Computed values

Ir1 Rh1 (R-3m, no. 166), cobalt atom occupying an iridium lattice site, 1 out of 16 / HSE06 (remark: doubtful: it includes the strain energy of another functional's geometry) / ΔE_sub -0.43 eV
Cd1 S1 Se1 Zn1 (Pmn2_1, no. 31), arsenic atom occupying a selenium lattice site, 1 out of 8 / LDA (remark: doubtful: it includes the strain energy of another functional's geometry) / ΔE_sub 2.13 eV
Sr2Rh2Ga3 (C2/m), Cu substituting for Rh, 1 in 8 / r2SCAN+rVV10 / ΔE_sub 1.11 eV
La1 N4 Ta2 (Cmcm, no. 63), hafnium atom occupying a lanthanum lattice site, 1 out of 6 / PBEsol / ΔE_sub 0.62 eV
D019 WIr3, aluminum atom occupying a tungsten lattice site, 1 out of 6 / PET-MAD-S 1.6 (machine-learned potential) / ΔE_sub -0.82 eV
chalcopyrite AgAlTe2, tin atom occupying a silver lattice site, 1 out of 8 / SevenNet-l3i5+D3(BJ) (machine-learned potential) / ΔE_sub 0.61 eV
Ba2 N1 Ru1 Zn1 (P4/mmm, no. 123), carbon atom occupying a nitrogen lattice site, 1 out of 6 / SevenNet-l3i5 (machine-learned potential) / ΔE_sub 1.00 eV
Ca3Zn2Ga9 (C2/m), Ba substituting for Ca (12-fold site), 1 in 6 / MACE-MPA-0 (machine-learned potential) / ΔE_sub 0.28 eV
CuPbF6 (P-1), Au substituting for Cu, 1 in 4 / r2SCAN / ΔE_sub 3.13 eV
Pb1 S4 Sn3 (Pm, no. 6), bromine atom occupying a sulfur lattice site (site 3 of 4), 1 out of 16 / PET-MAD-S 1.6 (machine-learned potential) (remark: doubtful: it includes the strain energy of another functional's geometry) / ΔE_sub -0.06 eV
O4 Sn3 Zn1 (Amm2, no. 38), cadmium atom occupying a zinc lattice site (site 1 of 2), 1 out of 4 / r2SCAN+rVV10 / ΔE_sub 0.32 eV
C5 Hf4 Ti4 (R3m, no. 160), phosphorus atom occupying a carbon lattice site (site 3 of 3), 1 out of 10 / TM (remark: doubtful: it includes the strain energy of another functional's geometry) / ΔE_sub -0.13 eV